DFT results

| Crystal | Method | Remark | lg(k_des/s⁻¹) at T = 200 °C | lg(k_des/s⁻¹) at T = 300 °C | lg(k_des/s⁻¹) at T = 400 °C |
|---|---|---|---|---|---|
| CH3CH2CHCH2 adsorbed on Ir(111) | detailed balance with unit sticking on rev-vdW-DF2 | this method missed its lab check on binding energies | 3.2 | 5.7 | 7.5 |
| Al(N(CH3)2)2I adsorbed on Al-terminated θ-CuAl2(001) | detailed balance with unit sticking on RPBE//rev-vdW-DF2 | the same calculation in rev-vdW-DF2 missed its lab check on binding energies | 7.1 | 9.4 | 10.9 |